DFT results

Formula, Case, Method, Remark, Rh Bader charge (ground state) [e], Atoms-in-molecules (AIM) charge on Rh with the core vacancy present and its charge counted [e], Initial-state Rh 3d5/2 CLS range over like atoms (max − min) [eV]
clean Rh(111), "surface Rh atom (bonded to H and 9 Rh; level with the adsorbate-free surface's top heavy atom; one of 3 alike) beside reacted HI (split into I (on Rh) and H (on Rh)), adsorbate coverage of 1.01 per nm²", r2SCAN on r2SCAN+rVV10 geometries, other products may be lower, 0.00, -0.12, 0.07